Calculations on RbAuC2 (P4/mmm) with hybrid DFT (HSE06) yield a bulk modulus K of 34 GPa.
Calculations on ordered Cd0.8Zn0.2Se0.2Te0.8 (R3m) with Stillinger-Weber (force field) yield a lowest ω_opt(Γ) (< 0 if imaginary) of 30.35 cm⁻¹.
Calculations on Fe2Co2Ga (R-3m) with DFT (PBEsol) yield a crystallographic density Dx of 8.900 g/cm^3, a mean distance to the closest neighbouring atom of 2.414 Å, an a-axis lattice constant of 3.957 Å, a lattice parameter c of 12.35 Å and a mean distance between the gallium site and the 14 closest atoms of 2.600 Å.
Calculations on Ta5Ni (P4/mmm) with r²SCAN-L yield a computed electronic band gap of 0.00 eV.
With rev-vdW-DF2, we obtain for WNb2S4Se2 (P-6m2) a V/N of 20.1 Å³ per atom.
With DFT (r2SCAN), we obtain for VMo6Cr (Cmmm) a V/N of 14.8 Å³ per atom.
With hybrid DFT (HSE06), we obtain for Pd2CuGa (P4/mmm) (+0.8% biaxial strain in the (001) plane) a near-Fermi-level density of states (DOS, window half-width ≈ 0.2 eV) of 0.157 states/eV per atom, a ⟨vF⟩ of 7.502 10⁵ m/s, an energy relative to the unstrained structure of 1.062 meV per atom and a direction-averaged in-plane stress σip (positive for tension) of 1.444 GPa.
With r²SCAN+D3(BJ), we obtain for Re2SnS6 (P3m1) a near-Fermi-level density of states (DOS, window half-width ≈ 0.2 eV) of 0.427 states/eV per atom.
With DFT (r2SCAN), we obtain for PtAl4Ge (P4/mmm) a near-Fermi-level density of states (DOS, window half-width ≈ 0.2 eV) of 0.189 states/eV per atom.
Calculations on Ni7Cu2 (P-31m) with DFT (LDA) yield a magnetic moment per atom of 0.37 μ_B/atom.
Calculations on PdNi7Ge4 (P-3m1) with hybrid DFT (HSE06) yield a near-Fermi-level density of states (DOS, window half-width ≈ 0.4 eV) of 0.371 states/eV per atom.
With SevenNet-l3i5 (machine-learned potential), we obtain for ordered Cd0.4Zn0.6S0.6Se0.4 (R3m) (+2.4% uniaxial strain parallel to [0001]) an energy relative to the unstrained structure of 3.403 meV per atom and a uniaxial stress (tension positive) of 1.937 GPa.
Calculations on Na2YLaTe4 (P2/m) with N12-SX yield a computed electronic band gap of 1.87 eV.
With PET-OMat-S (machine-learned potential), we obtain for FeCo2Zn3 (Cmmm) a lowest ω_opt(Γ) (< 0 if imaginary) of 132.5 cm⁻¹.
Calculations on C5H3BrN2O2 (P1) (at 4 gigapascals) with HSE06+D3 yield an a-axis lattice constant of 3.548 Å, a b lattice parameter of 5.696 Å, a lattice parameter c of 6.780 Å, a crystallographic density Dx of 2.554 g/cm^3 and a mean distance to the closest neighbouring atom of 1.234 Å.
With DFT (PBEsol), we obtain for Cs2RbScF6 (Fm-3m) a V/N of 20.3 Å³ per atom.
Calculations on CuAgGa2Se4 (Aem2) with DFT (r2SCAN) yield a computed electronic band gap of 0.00 eV.
Calculations on Co2NiAl2 (R3m) with DFT (PBEsol) yield a bulk modulus K of 183 GPa.
With hybrid DFT (HSE06), we obtain for TiW2AlC2 (P6_3/mmc) a computed electronic band gap of 0.00 eV.
Calculations on CoPt2Cu2Al (Fmm2) with DFT (PBEsol) yield a V/N of 13.3 Å³ per atom.
Calculations on NpCuPO (P4/nmm) (+0.8% uniaxial strain parallel to [001]) with DFT (PBEsol) yield a near-Fermi-level density of states (DOS, window half-width ≈ 0.2 eV) of 1.361 states/eV per atom, a spin polarization P close to the Fermi level of 94.91 %, a maximum site-projected spin moment of 2.686 μB, an energy relative to the unstrained structure of 0.346 meV per atom and a uniaxial stress (tension positive) of 1.129 GPa.
Calculations on Ti4GeSSe9 (Cm) with rev-vdW-DF2 yield a near-Fermi-level density of states (DOS, window half-width ≈ 0.4 eV) of 0.359 states/eV per atom.
With vdW-DF3-opt2, we obtain for Sn3P4 (P-43m) ((111) in-plane biaxial strain of +1.6%) a V/N of 25.5 Å³ per atom.
Calculations on RuIrNi3Al5 (P4mm) ((001) in-plane biaxial strain of +3%) with DFT (r2SCAN) yield a V/N of 12.8 Å³ per atom.
Calculations on ordered TaNiAl0.5In0.5 (P-4m2) with SevenNet-l3i5 (machine-learned potential) yield an enthalpy of formation of -0.10 eV atom⁻¹.
Calculations on Y4GeBiSe2 (Imma) (Imma ordering, 46% unlike pairs) with DFT (r2SCAN) yield a near-Fermi-level density of states (DOS, window half-width ≈ 0.4 eV) of 0.270 states/eV per atom and a ΔE relative to the P2/m configuration of 0.732 meV per atom.
With DFT (LDA), we obtain for ZnPb2S2Se (C2) a V/N of 23.5 Å³ per atom.
Calculations on Mo2Ga2C (P6_3/mmc) (+0.8% uniaxial strain parallel to [0001]) with DFT (r2SCAN) yield a V/N of 14.5 Å³ per atom.
With PET-OMat-S (machine-learned potential), we obtain for Cd6S5Se (P31m) a V/N of 26.8 Å³ per atom.
With PET-MAD-S 1.6 (machine-learned potential), we obtain for ScAg5 (C2/m) a V/N of 17.9 Å³ per atom.
Calculations on BaRhIrSn2 (I-4m2) with DFT (PBEsol) yield an elastic tensor component C33 of 93.21 GPa, an elastic tensor component C44 of 45.47 GPa, a ν_VRH of 0.280, a vL (polycrystal) of 3.707 km s⁻¹, a polycrystalline transverse sound velocity of 2.048 km s⁻¹ and a Debye temperature from elastic wave velocities of 237.7 K.
Calculations on Hf2MgSi2 (Immm) with RPA@r²SCAN yield an enthalpy of formation of -0.49 eV atom⁻¹.